Calculated properties

cubic Li$_2$S (111) grown on cubic HfO$_2$ (111) was studied in r2SCAN+rVV10, where its work of separation per unit area equals 0.428 J/m2, its shortest interatomic distance across the interface equals 1.91 Å and its potential step due to the interface dipole equals -0.160 eV. Pm-3m BaSnO3(100) on P4/nmm LaSF(001) was studied in r2SCAN+rVV10, where its work of separation per unit area equals 1.09 J/m2, its shortest interatomic distance across the interface equals 2.53 Å and its potential step due to the interface dipole equals -0.564 eV. Within r2SCAN+rVV10, cubic Si (110) grown on cubic InSb (110) is found to have a work of separation per unit area of 1.67 J/m2, a shortest interatomic distance across the interface of 2.53 Å and a potential step due to the interface dipole of 0.836 eV. fcc Ag (100) grown on TaN (10$\bar{1}$0) (P$\bar{6}$m2) was studied in r2SCAN+rVV10, where its work of separation per unit area equals 1.77 J/m2, its shortest interatomic distance across the interface equals 2.28 Å and its contact potential difference Φ(Ag) − Φ(TaN) equals -1.19 eV. P63/mmc Mg(0001) on P63/mmc Lu(0001) was studied in r2SCAN+rVV10, where its work of separation per unit area equals 2.00 J/m2, its shortest interatomic distance across the interface equals 3.06 Å and its contact potential difference Φ(Mg) − Φ(Lu) equals 0.310 eV. orthorhombic CaSO$_4$ (010) grown on orthorhombic InI (010) was studied in r2SCAN+rVV10, where its work of separation per unit area equals 0.215 J/m2, its shortest interatomic distance across the interface equals 2.94 Å and its potential step due to the interface dipole equals -0.0549 eV. Within r2SCAN+rVV10, I4/mmm Pt2Si(112) on Fm-3m CdO(100) (remark: this method failed a lab check: work of separation) is found to have a work of separation per unit area of 1.62 J/m2. the interface between TiAl (101) and corundum-structured Al$_2$O$_3$ (0001) was studied in r2SCAN+rVV10 (remark: this method failed a lab check: a work of adhesion's change between two substrates), where its interface separation energy equals 1.52 J/m2, its work of adhesion (capped at twice the metal surface energy) equals 1.52 J/m2 and its contact angle equals 105 deg. rock-salt KF (100) grown on orthorhombic Bi$_2$SiO$_5$ (110), coincidence cell 2 was studied in r2SCAN+rVV10, where its work of separation per unit area equals 0.430 J/m2, its shortest interatomic distance across the interface equals 2.25 Å and its potential step due to the interface dipole equals -0.665 eV. rock-salt LuN (100) grown on cubic InP (110) was studied in r2SCAN+rVV10, where its work of separation per unit area equals 0.666 J/m2, its shortest interatomic distance across the interface equals 2.37 Å and its potential step due to the interface dipole equals -1.34 eV. Within r2SCAN+rVV10, cubic BaS (100) grown on monoclinic Y$_2$SiO$_5$ (10$\bar{1}$) is found to have a work of separation per unit area of 1.21 J/m2, a shortest interatomic distance across the interface of 2.54 Å and a potential step due to the interface dipole of -1.16 eV. Within r2SCAN+rVV10, Fm-3m MgO(100) on P-4m2 InGaSb2(100) [zincblende (110)], fit 2 is found to have a work of separation per unit area of 0.275 J/m2, a shortest interatomic distance across the interface of 3.30 Å and a potential step due to the interface dipole of -0.180 eV. body-centered tetragonal In (101) grown on perovskite LaRhO$_3$ (110) was studied in r2SCAN+rVV10 (remark: this method failed a lab check: work of separation), where its work of separation per unit area equals 2.30 J/m2. cubic LaAlO$_3$ (110) grown on cubic CdTe (110) was studied in r2SCAN+rVV10, where its work of separation per unit area equals 0.441 J/m2, its shortest interatomic distance across the interface equals 2.22 Å and its potential step due to the interface dipole equals -0.738 eV. cubic GaP (110) grown on monoclinic HfSe$_3$ (001), coincidence cell 2 was studied in r2SCAN+rVV10, where its work of separation per unit area equals 0.246 J/m2, its shortest interatomic distance across the interface equals 3.44 Å and its potential step due to the interface dipole equals 0.130 eV. Within r2SCAN+rVV10, cubic Ca (100) grown on cubic LaMg$_2$ (100) is found to have a work of separation per unit area of 1.22 J/m2, a shortest interatomic distance across the interface of 3.10 Å and a contact potential difference Φ(Ca) − Φ(LaMg$_2$) of -0.473 eV. Within r2SCAN+rVV10, rhombohedral CaSnF$_6$ (01$\bar{1}$2) grown on rhombohedral CaPdF$_6$ (01$\bar{1}$2) is found to have a work of separation per unit area of 0.955 J/m2, a shortest interatomic distance across the interface of 2.24 Å and a potential step due to the interface dipole of 0.0910 eV. Within r2SCAN+rVV10, rutile RuO$_2$ (100) grown on cubic InAs (110) (remark: this method failed a lab check: work of separation) is found to have a work of separation per unit area of 1.16 J/m2. Within r2SCAN+rVV10, Fm-3m YN(100) on Ia-3 Lu2O3(100) is found to have a work of separation per unit area of 1.35 J/m2, a shortest interatomic distance across the interface of 2.19 Å and a potential step due to the interface dipole of 0.293 eV. cubic PbS (110) grown on cubic CdS (110), coincidence cell 2 was studied in r2SCAN+rVV10, where its work of separation per unit area equals 0.900 J/m2, its shortest interatomic distance across the interface equals 2.57 Å and its potential step due to the interface dipole equals -0.706 eV. Within r2SCAN+rVV10, fcc Au (110) grown on tetragonal NbTe$_4$ (100), coincidence cell 2 is found to have a work of separation per unit area of 1.07 J/m2, a shortest interatomic distance across the interface of 2.64 Å and a contact potential difference Φ(Au) − Φ(NbTe$_4$) of 0.213 eV. Within r2SCAN+rVV10, γ-AgI (100) grown on cubic ScAuSn (100), coincidence cell 3 is found to have a work of separation per unit area of 1.10 J/m2, a shortest interatomic distance across the interface of 2.76 Å and a potential step due to the interface dipole of -0.0376 eV. Within r2SCAN+rVV10, c-BN (110) grown on SiC (110) (F$\bar{4}$3m) is found to have a work of separation per unit area of 1.74 J/m2, a shortest interatomic distance across the interface of 1.62 Å and a potential step due to the interface dipole of 0.130 eV. Within r2SCAN+rVV10, hexagonal AlN (10$\bar{1}$0) grown on tetragonal MgF$_2$ (110) is found to have a work of separation per unit area of 1.60 J/m2, a shortest interatomic distance across the interface of 1.79 Å and a potential step due to the interface dipole of -0.446 eV. Within r2SCAN+rVV10, Mo(110) on MoN-ended MoN(11−20) (δ-MoN structure) is found to have an interface separation energy of 4.55 J/m2, a work of adhesion (capped at twice the metal surface energy) of 4.55 J/m2, a contact angle of 69.5 deg and an interfacial distance of 1.78 Å. monoclinic TaON (11$\bar{1}$) grown on monoclinic HfO$_2$ (11$\bar{1}$) was studied in r2SCAN+rVV10, where its work of separation per unit area equals 3.18 J/m2, its shortest interatomic distance across the interface equals 1.98 Å and its potential step due to the interface dipole equals 0.325 eV. cubic ScB$_{12}$ (100) grown on cubic RbI (100) was studied in r2SCAN+rVV10 (remark: this method failed a lab check: work of separation), where its work of separation per unit area equals 0.598 J/m2. Fm-3m Al(111) on R-3 BaSnF6(10-10), fit 4 was studied in r2SCAN+rVV10 (remark: this method failed a lab check: work of separation), where its work of separation per unit area equals 0.238 J/m2. cubic KCl (100) grown on monoclinic As$_2$Se$_3$ (010), coincidence cell 2 was studied in r2SCAN+rVV10, where its work of separation per unit area equals 0.199 J/m2, its shortest interatomic distance across the interface equals 3.35 Å and its potential step due to the interface dipole equals -0.296 eV. I-42d SiO2(100) on I4/mcm Ba3SiO5(112) was studied in r2SCAN+rVV10, where its work of separation per unit area equals 0.693 J/m2, its shortest interatomic distance across the interface equals 1.59 Å and its potential step due to the interface dipole equals 1.29 eV. Within r2SCAN+rVV10, orthorhombic BaMgF$_4$ (010) grown on orthorhombic Sr$_2$Nb$_2$O$_7$ (010) is found to have a work of separation per unit area of 1.06 J/m2, a shortest interatomic distance across the interface of 2.49 Å and a potential step due to the interface dipole of -0.127 eV. P-6m2 MoC(10-11) on Cmmm BiTi8O7(010) was studied in r2SCAN+rVV10, where its work of separation per unit area equals 3.92 J/m2, its shortest interatomic distance across the interface equals 2.21 Å and its contact potential difference Φ(MoC) − Φ(BiTi$_8$O$_7$) equals 0.848 eV.